DFT results

Formula & Symmetry & Case & measured & Functional & Remark & Formation energy [eV per atom] \\
\hline
ScIn$_{2}$GaO$_{6}$ & R3 & - & - & SevenNet-l3i5 (machine-learned potential) & - & -2.1 \\
CoSi$_{2}$ & I4/mmm & - & CoSi2 (Fm-3m): formation enthalpy = -24.6 kcal/mol, or -0.356 eV/atom (298 K) & SevenNet-l3i5 (machine-learned potential) & doubtful: it relaxed to a cell whose proportions differ from the given one's by over 8% & -0.3 \\
HfZrPtAl & F-43m & - & - & DFT-PBEsol & - & -0.4 \\
Pb2BiNbO6 & Pmm2 & - & - & DFT-PBE & doubtful: it includes the strain energy of another functional's geometry & -1.6 \\
Sr2PbTiO6 & I4/m & - & - & rSCAN & doubtful: it includes the strain energy of another functional's geometry & -2.7 \\
Sc5GaN6 & C2/m & - & - & r2SCAN+rVV10 & doubtful: it includes the strain energy of another functional's geometry & -1.9 \\
ordered W$_{0.5}$Mo$_{0.5}$O$_{2}$ & - & two-dimensional (2D) nanosheet & - & DFT-r2SCAN & doubtful: it includes the strain energy of another functional's geometry & -2.0 \\
Ba3ZrSn2O9 & P4/mmm & - & - & DFT-r2SCAN & - & -2.9 \\
HgS & P6$_{3}$mc & - & HgS (phase not stated): formation enthalpy = -13.9 kcal/mol (298 K) & PET-OMat-S (machine-learned potential) & - & -0.1 \\
TiTe2 & Fd-3m & - & TiTe2 (P-3m1): formation enthalpy = -50.9 kcal/mol & DFT-PBEsol & - & -0.7 \\
Mg$_{2}$ZnO$_{3}$ & C2/c & - & - & MACE-MPA-0 (machine-learned potential) & - & -2.4 \\
ordered ZnS$_{0.4}$Se$_{0.4}$Te$_{0.2}$ & R3m & - & - & DFT-PBE & - & -0.7 \\
PtMoSe3Te & P3m1 & - & - & optB88-vdW & - & -0.2 \\
Sc2BiAlO6 & P-6m2 & - & - & DFT (LDA) & doubtful: it includes the strain energy of another functional's geometry & -2.8 \\
fluorite-type CrO$_{2}$ & - & - & CrO2 (P42/mnm): formation enthalpy = -598 kJ/mol (298 K) & DFT-PBEsol & - & -1.7 \\
AlB2-type VB$_{2}$ & - & - & formation enthalpy = -203.9 kJ/mol (hexagonal) & DFT-PBE & - & -0.7 \\
ordered W$_{0.5}$Mo$_{0.5}$Se$_{1.75}$Te$_{0.25}$ & Pm & - & - & PET-OMAD-S+D3(BJ) (machine-learned potential) & - & -0.6 \\
Ta$_{5}$VC$_{6}$ & C2/m & - & - & optB88-vdW & - & -0.7 \\
LiAlSbNbO$_{6}$ & Pm & - & - & vdW-DF-cx & - & -2.5 \\
GeBi$_{2}$Te$_{4}$ & I-4m2 & - & GeBi2Te4 (R-3m): formation enthalpy = -114 kJ/mol & PW91 & doubtful: it includes the strain energy of another functional's geometry & 0.0 \\
Cd4GeSiO8 & I-4 & - & - & DFT-PBE & - & -1.6 \\
PtNi$_{3}$Si$_{4}$ & Pm & - & - & DFT-r2SCAN & doubtful: it includes the strain energy of another functional's geometry & -0.5 \\
HfZr$_{2}$NbO$_{8}$ & Cm & - & - & DFT-PBEsol & - & -3.3 \\
SrCaTiFeO$_{6}$ & F-43m & - & - & DFT-PBEsol & doubtful: it includes the strain energy of another functional's geometry & -2.6 \\